First-principles data

compound & symmetry & method & formation enthalpy [eV atom⁻¹] \\
\hline
AgIn5 & Cmmm & r²SCAN+D3(BJ) & 0.03 \\